With HSEsol, we obtain for a (11-20)-oriented surface of AgKF6 (#166) (3.8 Å slab) an EA of 7.5 eV.
Calculations on a Cd-on-Ti substitution in γ-CuTi-type AgTi (substitution level 1/16) with r2SCAN meta-GGA yield a DOS near EF (about ±0.4 eV) of 0.550 states/eV per atom.
With r2SCAN+SOC, we obtain for a (001)-oriented surface of W2Ta3C5 (#71) (15.5 Å slab) a DOS near EF (about ±0.2 eV) of 0.360 states/eV per atom.
With r2SCAN+SOC, we obtain for Nb substituting for Ta in TaCuGa2 (P4/mmm) (1 in 8) (remark: doubtful: it includes the strain energy of another functional's geometry) a ΔE_sub of -0.5 eV.
With HSE06 hybrid DFT, we obtain for Sn substituting for Sb in RbLi2SbBr6 (R-3) (1 in 4) a theoretical largest eigenvalue gap in the neighborhood of the Fermi level of 2.032 eV, a theoretical energy gap between occupied and unoccupied states of 0.812 eV, a total spin moment ms of the cell of 1 Bohr magnetons and a maximum site-projected spin moment of 0.278 Bohr magnetons.
Calculations on a Ge-on-Al substitution in cubic aluminium trifluoride (substitution level 1/16) with DFT-LDA yield a total spin moment ms of the cell of 1 Bohr magnetons and a maximum site-projected spin moment of 0.924 Bohr magnetons.
Calculations on a Pd-on-Ir substitution in iridium triarsenide (IrAs3) (#204) (substitution level 1/8) with GGA-PBEsol yield a theoretical energy gap between occupied and unoccupied states of 0.000 eV.
With SCAN+rVV10, we obtain for Al2GaIn3AsP5 (#8) (remark: doubtful: it includes the strain energy of another functional's geometry) an alloy formation enthalpy from the Cm parent compounds In3GaAl2As6 and In3GaAl2P6 of 8.296 meV atom⁻¹.
Calculations on MoSrN3 (#1) with HSE06 hybrid DFT yield a theoretical largest eigenvalue gap in the neighborhood of the Fermi level of 1.432 eV and a theoretical energy gap between occupied and unoccupied states of 1.432 eV.
With DFT-LDA, we obtain for AlNi2Mo (#123) a DOS near EF (about ±0.2 eV) of 0.806 states/eV per atom and a mean Fermi speed of 3.887 10⁵ m/s.
Calculations on a Li-on-Zn substitution (site 1 of 2) in Zn2Cd3BeTe6 (#1) (substitution level 1/4) with HSE06 hybrid DFT yield a theoretical largest eigenvalue gap in the neighborhood of the Fermi level of 1.983 eV and a theoretical energy gap between occupied and unoccupied states of 0.000 eV.
Calculations on Sn2Rh (#140) with DFT-LDA yield a DOS near EF (about ±0.4 eV) of 0.390 states/eV per atom.
With WC, we obtain for the (11-20) surface of YHfP2 (R-3m) (5.7 Å film) a DOS near EF (about ±0.2 eV) of 0.406 states/eV per atom.
Calculations on a (110)-oriented surface of GaZn2Ag8 (#12) (7.8 Å slab) with PET-OMat-S (machine-learned potential) yield a surface formation energy of 0.9 J/m².
With PET-MAD-S 1.6 (machine-learned potential), we obtain for the neutral Au vacancy (14-fold site) in Cu4Au8Ba (#12) (26-atom supercell, referenced to the pure elements) a formation enthalpy of 0.4 eV.
Calculations on a Fe-on-Se substitution (site 2 of 2) in Sc2BaSe4O12 (#2) (substitution level 1/8) with HSE06 hybrid DFT yield a theoretical largest eigenvalue gap in the neighborhood of the Fermi level of 3.026 eV, a theoretical energy gap between occupied and unoccupied states of 3.026 eV, a total spin moment ms of the cell of 4 Bohr magnetons and a maximum site-projected spin moment of 3.029 Bohr magnetons.